Relaxed structures from a DFT study of a Ge dangling bond (backed by three Ge) near the interface of HfO2 on Ge(001)

They can include metastable forms and reference structures, such as a clean host or a free molecule. Learned potentials proposed many of the starting structures, and made any amorphous part.

A reaction's end (FGe88H4Hf37O86, net moment 1 μB), relaxed in HSE06:
216
Lattice="11.3521 0 0 0 11.3521 0 -0.0988 -0.4446 27.7928" pbc="T T T"
Ge 0.385 2.418 0.479
Ge 8.178 5.499 0.535
Ge 5.889 7.932 0.502
Ge 11.109 8.751 0.482
Ge 2.689 0.022 0.631
Ge 3.306 4.986 0.639
Ge 5.118 3.217 0.669
Ge 8.805 11.272 0.692
Ge 9.833 7.002 1.702
Ge 7.094 9.774 1.727
Ge 1.47 4.076 1.945
Ge 4.216 6.877 1.937
Ge 4.218 1.36 1.957
Ge 6.946 4.08 2.046
Ge 1.324 9.88 1.994
Ge 10.107 1.387 2.074
Ge 11.302 5.59 3.17
Ge 5.685 11.213 3.215
Ge 2.794 8.391 3.276
Ge 8.492 8.402 3.26
Ge 8.508 2.735 3.36
Ge 2.788 2.668 3.456
Ge 5.649 5.588 3.462
Ge 0.026 11.253 3.523
Ge 7.086 1.256 4.706
Ge 9.916 4.22 4.722
Ge 1.367 6.964 4.675
Ge 4.245 9.832 4.691
Ge 4.217 4.131 4.806
Ge 7.088 7.044 4.779
Ge 9.877 9.796 4.768
Ge 1.423 1.315 4.923
Ge 5.677 2.699 6.144
Ge 2.782 5.58 6.14
Ge 11.328 8.379 6.136
Ge 11.31 2.792 6.199
Ge 8.507 5.622 6.178
Ge 5.648 8.449 6.168
Ge 2.874 11.22 6.224
Ge 8.481 11.243 6.164
Ge 4.286 1.322 7.623
Ge 9.883 1.336 7.582
Ge 1.394 4.205 7.606
Ge 7.071 4.158 7.554
Ge 4.194 7.01 7.552
Ge 9.928 7.016 7.619
Ge 1.389 9.796 7.573
Ge 7.074 9.863 7.594
Ge -0.031 -0.105 8.968
Ge 5.696 -0.089 9.042
Ge 2.827 2.77 8.986
Ge 8.497 2.785 8.999
Ge -0.008 5.611 9.038
Ge 5.617 5.58 8.951
Ge 2.78 8.389 9.011
Ge 8.523 8.486 9.005
Ge 7.055 7.039 10.305
Ge 1.382 1.337 10.351
Ge 7.12 1.358 10.433
Ge 4.197 4.21 10.442
Ge 9.94 4.183 10.431
Ge 4.209 9.832 10.369
Ge 1.352 7.037 10.508
Ge 9.944 9.878 10.499
Ge 2.792 -0.081 11.736
Ge 8.527 5.721 11.718
Ge 5.629 8.402 11.744
Ge -0.017 2.701 11.834
Ge 5.656 2.768 11.786
Ge 8.595 0.033 11.907
Ge 2.709 5.565 11.914
Ge 0 8.485 12.002
Ge 7.249 4.136 13.028
Ge 4.155 1.368 13.131
Ge 7.04 9.921 13.071
Ge 4.196 7.007 13.219
Ge 1.262 4.136 13.364
Ge 9.905 7 13.376
Ge 1.456 10.001 13.355
Ge 10.046 1.365 13.473
Ge 5.893 5.643 14.304
Ge 5.487 -0.164 14.425
Ge 8.982 3.289 14.535
Ge 8.188 8.371 14.528
Ge 3.153 8.774 14.614
Ge 2.68 2.567 14.663
Ge 10.734 5.085 14.691
O 6.777 7.217 14.698
Ge 0.342 0.201 14.989
O 4.359 10.019 15.234
H 2.985 5.545 15.363
H 6.298 0.492 15.553
O 1.685 1.327 15.606
O 3.793 3.272 15.765
O 8.054 3.093 15.985
O 5.781 5.274 16.038
O 2.557 8.416 16.203
O 8.009 8.815 16.245
O 2.913 5.682 16.305
O 11.023 10.719 16.336
F 10.461 2.103 16.585
O 8.444 5.942 16.683
Hf 6.6 7.14 16.843
O -0.058 7.946 17.077
O 4.967 8.083 17.178
O 8.058 0.477 17.443
O 4.316 0.595 17.365
Hf 7.406 4.208 17.478
Hf 4.058 4.341 17.537
Hf 1.717 6.997 17.467
O 5.691 3.047 17.614
Hf 4.083 9.834 17.552
O 2.114 10.561 17.631
O 0.232 5.616 17.827
Hf 2.379 1.185 17.947
O 2.304 3.251 17.945
Hf 6.23 1.129 17.983
Hf 0.212 9.764 18.111
Hf 9.797 6.758 18.187
Hf 8.164 9.857 18.155
O 6.099 10.311 18.213
Hf 9.787 1.591 18.369
O 5.845 5.635 18.373
O 7.622 7.725 18.517
O 0.528 1.162 18.754
O 8.062 2.708 18.844
O 2.824 5.655 18.766
O 9.852 10.95 18.819
O 9.838 8.684 18.919
O 10.498 3.488 19.018
O 8.321 5.255 18.973
O 1.751 8.297 18.974
Hf 0.98 4.23 19.16
O 3.962 9.829 19.567
O 4.211 3.742 19.846
O 5.766 0.98 19.884
O 2.894 1.076 19.9
Hf 6.807 6.458 19.942
O 10.233 6.22 20.093
O 0.531 10.249 20.14
O 7.762 10.217 20.136
Hf 9.138 4.084 20.454
O 6.001 8.18 20.539
Hf 5.741 10.249 20.585
O 10.127 1.41 20.731
O 1.258 2.921 20.76
Hf 3.408 5.446 20.782
Hf 2.403 9.107 20.779
Hf 0.907 0.899 20.881
Hf 4.444 2.087 20.94
O 1.307 5.44 20.868
Hf 9.642 10.278 20.913
O 7.882 5.475 21.336
O 3.371 7.367 21.29
O 5.381 5.775 21.438
O 10.504 4.377 21.901
Hf 10.932 6.668 21.918
O 9.512 8.504 21.903
O 8.141 3.055 22.009
O 4.18 9.561 22.035
O 0.895 8.269 22.089
O 1.989 10.817 22.067
O 5.419 0.323 22.256
O 10.858 -0.288 22.405
O 8.345 0.097 22.424
Hf 5.156 7.759 22.4
O 3.213 1.749 22.493
Hf 1.013 3.958 22.528
O 3.059 4.414 22.489
O 5.353 3.142 22.552
Hf 9.546 1.691 22.729
Hf 6.8 4.51 22.74
O 6.738 9.203 22.778
O 0.336 2.008 23.128
Hf 3.634 -0.135 23.33
O 9.553 6.432 23.419
O 6.748 6.697 23.357
O 0.783 5.812 23.467
Hf 0.63 9.754 23.461
Hf 8.387 8.172 23.671
Hf 6.775 -0.256 23.785
Hf 3.787 3.236 23.97
O 4.596 7.488 24.33
O 2.492 9.754 24.272
O 9.567 3.378 24.437
O 10.369 8.957 24.468
O 1.758 3.666 24.572
O 9.598 0.93 24.691
O 7.345 4.608 24.675
O 4.993 10.469 24.674
O 7.01 1.539 24.785
O 4.805 4.718 24.838
O 2.962 1.391 24.893
O 8.046 9.887 24.899
O 0.406 -0.264 25.131
Hf 0.978 1.693 25.075
Hf 9.314 5.356 25.086
Hf 6.06 6.282 25.274
Hf 1.441 5.713 25.412
O 8.093 7.007 25.476
Hf 3.666 8.826 25.607
Hf 9.815 10.518 25.622
Hf 8.516 2.293 25.752
O 2.196 7.485 25.781
O 10.994 5.698 26.111
O 11.096 2.331 26.637
O 5.25 7.789 26.663
O 2.549 4.828 26.873
O 8.605 0.48 27.02
O 8.626 4.097 26.95
H 0.356 7.93 26.98
H 5.496 2.366 27.056
O 3.373 9.93 27.264
O 6.711 6.036 27.632
O 9.907 9.677 27.627
O 1.523 0.812 27.655

A reaction's end (FGe88H3Hf37O86), relaxed in HSE06:
215
Lattice="11.3521 0 0 0 11.3521 0 -0.0988 -0.4446 27.7928" pbc="T T T"
Ge 0.335 2.387 0.488
Ge 8.14 5.492 0.543
Ge 5.852 7.923 0.5
Ge 11.124 8.709 0.479
Ge 2.642 0.006 0.641
Ge 5.101 3.205 0.646
Ge 3.274 4.959 0.629
Ge 8.828 11.198 0.712
Ge 9.83 6.975 1.688
Ge 7.084 9.744 1.723
Ge 4.205 1.345 1.931
Ge 1.451 4.044 1.938
Ge 4.19 6.856 1.929
Ge 6.924 4.057 2.044
Ge 1.307 9.856 2.013
Ge 10.092 1.351 2.093
Ge 11.302 5.571 3.155
Ge 8.495 8.379 3.246
Ge 5.681 11.203 3.192
Ge 2.793 8.377 3.279
Ge 2.787 2.648 3.441
Ge 8.499 2.718 3.359
Ge 5.638 5.575 3.452
Ge 0.028 11.238 3.541
Ge 7.083 1.234 4.695
Ge 9.93 4.206 4.708
Ge 1.367 6.941 4.662
Ge 4.258 9.821 4.677
Ge 4.216 4.112 4.79
Ge 7.096 7.026 4.764
Ge 9.875 9.774 4.759
Ge 1.438 1.302 4.919
Ge 5.688 2.689 6.125
Ge 2.797 5.569 6.123
Ge -0.013 8.363 6.117
Ge -0.016 2.79 6.186
Ge 8.529 5.616 6.159
Ge 5.672 8.446 6.151
Ge 2.9 11.216 6.212
Ge 8.488 11.225 6.15
Ge 9.901 1.332 7.543
Ge 7.097 4.149 7.518
Ge 4.218 7.003 7.522
Ge 1.414 9.781 7.534
Ge 4.317 1.312 7.615
Ge 1.431 4.195 7.6
Ge 9.947 7.013 7.609
Ge 7.098 9.848 7.594
Ge -0.003 -0.11 8.906
Ge 5.663 5.585 8.906
Ge 5.733 -0.092 9.036
Ge 2.887 2.775 8.986
Ge 8.517 2.776 8.962
Ge 0.031 5.614 9.011
Ge 2.822 8.398 8.975
Ge 8.551 8.478 9.016
Ge 1.431 1.299 10.284
Ge 7.069 7.023 10.308
Ge 7.159 1.364 10.423
Ge 4.296 4.225 10.426
Ge 9.973 4.171 10.371
Ge 4.263 9.815 10.355
Ge 1.405 7.048 10.463
Ge 9.979 9.918 10.465
Ge 2.852 -0.081 11.698
Ge 0.033 2.67 11.722
Ge 8.55 5.677 11.687
Ge 5.74 2.78 11.813
Ge 2.813 5.607 11.847
Ge 5.65 8.384 11.77
Ge 8.628 0.058 11.907
Ge 0.056 8.53 11.925
Ge 4.194 1.38 13.105
Ge 1.398 4.088 13.143
Ge 7.35 4.121 13.125
Ge 7.064 9.943 13.067
Ge 9.889 7.098 13.228
Ge 4.221 7 13.284
Ge 1.554 9.965 13.305
Ge 10.136 1.4 13.43
Ge 10.929 5.192 14.287
Ge 5.958 5.663 14.299
Ge 5.509 -0.137 14.425
Ge 8.225 8.412 14.531
Ge 2.717 2.603 14.614
Ge 9.201 3.356 14.625
O 6.832 7.248 14.691
Ge 3.199 8.771 14.673
Ge 0.444 0.184 14.875
O 4.337 10.103 15.23
O 1.644 1.423 15.539
F 0.636 6.001 15.478
H 6.302 0.529 15.559
O 3.822 3.276 15.723
O 5.961 5.236 16.013
O 8.084 8.864 16.245
O 11.063 10.812 16.249
O 8.745 3.08 16.296
O 2.543 8.533 16.252
O 3.183 5.866 16.352
O 8.513 5.993 16.676
Hf 6.626 7.157 16.841
O 11.252 7.974 17.092
O 5.069 8.235 17.067
O 4.325 0.665 17.449
Hf 7.511 4.223 17.44
Hf 4.046 4.485 17.407
Hf 1.783 6.898 17.372
O 8.051 0.58 17.541
O 5.797 3.1 17.512
Hf 4.09 9.896 17.594
O 2.118 10.661 17.607
O 2.304 3.307 17.896
Hf 2.384 1.265 17.994
O 0.228 5.662 17.961
Hf 0.288 9.751 17.984
Hf 6.22 1.222 18.107
Hf 8.125 9.901 18.139
Hf 9.837 6.769 18.202
O 6.133 10.385 18.247
O 5.796 5.729 18.334
O 7.622 7.784 18.518
Hf 9.7 1.588 18.62
O 0.462 1.306 18.678
O 9.908 10.892 18.666
O 2.777 5.615 18.826
O 1.857 8.325 18.865
O 7.99 2.754 18.973
O 10.429 3.526 18.957
O 8.257 5.301 18.955
O 9.91 8.639 19.077
Hf 0.969 4.21 19.161
O 4.012 9.887 19.606
O 2.817 1.082 19.944
Hf 6.751 6.504 19.924
O 5.758 0.987 20.002
O 4.203 3.709 19.969
O 0.582 10.285 20.032
O 10.164 6.143 20.135
O 7.865 10.244 20.17
Hf 9.095 4.165 20.454
O 5.976 8.219 20.553
O 10.01 1.435 20.668
Hf 2.406 9.116 20.705
Hf 9.796 9.954 20.724
Hf 5.808 10.282 20.719
O 1.176 2.904 20.768
Hf 3.362 5.42 20.81
Hf 0.85 0.897 20.902
O 1.258 5.399 20.903
Hf 4.397 2.075 21.044
O 7.818 5.532 21.321
O 3.314 7.373 21.274
O 5.33 5.801 21.438
O 10.446 4.354 21.944
Hf 10.867 6.618 21.947
O 9.4 8.365 21.884
O 8.072 3.127 22
O 0.772 8.288 21.973
O 4.114 9.576 22.046
O 1.899 10.82 22.076
O 10.719 10.962 22.278
O 5.303 0.347 22.367
Hf 5.076 7.782 22.399
O 3.103 1.763 22.543
Hf 0.959 3.933 22.538
O 8.067 0.331 22.589
O 3 4.428 22.557
Hf 9.405 1.708 22.72
O 5.287 3.144 22.656
Hf 6.733 4.542 22.713
O 6.655 9.279 22.755
O 0.26 1.935 23.067
Hf 3.526 -0.146 23.374
O 9.478 6.399 23.447
O 6.674 6.744 23.354
Hf 0.557 9.723 23.406
O 0.734 5.81 23.482
Hf 8.301 8.152 23.669
Hf 6.67 -0.213 23.922
Hf 3.701 3.244 24.036
O 2.406 9.661 24.234
O 4.517 7.477 24.325
O 9.463 3.349 24.448
O 10.293 8.927 24.416
O 1.631 3.626 24.586
O 7.237 4.65 24.642
O 9.599 0.911 24.699
O 4.855 10.447 24.741
O 2.837 1.357 24.923
O 4.679 4.726 24.944
O 7.981 9.868 24.912
O 6.944 1.506 25.029
Hf 0.849 1.655 25.041
O 0.357 -0.325 25.091
Hf 9.212 5.335 25.101
Hf 5.974 6.282 25.274
Hf 1.353 5.682 25.432
O 8.014 7.009 25.483
Hf 3.583 8.8 25.614
Hf 9.773 10.473 25.607
Hf 8.545 2.231 25.845
O 2.126 7.439 25.822
O 10.901 5.678 26.12
O 10.991 2.277 26.654
O 5.187 7.778 26.67
O 2.446 4.768 26.889
O 8.632 0.409 27.049
H 5.486 2.357 27.038
O 8.556 4.081 26.95
H 0.418 7.903 26.995
O 3.289 9.895 27.271
O 6.675 6.029 27.645
O 9.911 9.614 27.616
O 1.449 0.769 27.666
